Computed values

Crystal & Space group & System & Theory & E$_{vac}$ − E$_{CBM}$ [eV] \\
\hline
(11$\bar{2}$0)-oriented trigonal CdSe$_{2}$TeZn$_{2}$ surface & No. 156 & 6.3 Å thick film & DFT (PBEsol) & 3.83 \\
In2ZrF6 & C2/m & (010) surface, 3.9 Å film & hybrid DFT (HSE06) & 2.72 \\
(010)-oriented monoclinic Pb$_{4}$Se$_{4}$SnTe surface & No. 8 & 6.5 Å thick film & DFT (PBEsol) & 4.07 \\
H$_{2}$S$_{2}$SeTh$_{2}$ & - & isolated sheet & PBEsol+SOC & 4.53 \\
(010)-oriented orthorhombic Cd$_{2}$MgSe$_{3}$ surface & No. 44 & 19.2 Å thick film & DFT (PBEsol) & 4.59 \\
monoclinic At$_{4}$MgSn & No. 12 & isolated sheet, 1-layer-thick film & MGGAC & 3.11 \\
(100)-oriented tetragonal ordered MgS$_{0.8}$Se$_{0.2}$ surface & No. 139 & 7.4 Å thick film & HISS & 3.01 \\
CoTeMoO$_{6}$ & - & 2D form & DFT (PBEsol) & 5.64 \\
Ca$_{2}$O$_{4}$V & - & (010)-oriented film, with a thickness of about 14 Å, orientation given in the ordered crystal's own axes & BEEF-vdW & 2.35 \\
SrAc2S2H4 & I4/mmm & (100) surface, 4.2 Å film & DFT (r2SCAN) & 1.71 \\
(11$\bar{2}$0)-oriented rhombohedral Al$_{3}$GaPSb$_{3}$ surface & No. 160 & 8.5 Å thick film & DFT (r2SCAN) & 4.06 \\
(100)-oriented tetragonal BaCuPS$_{4}$ surface & No. 82 & 16.9 Å thick film & AM05 & 2.46 \\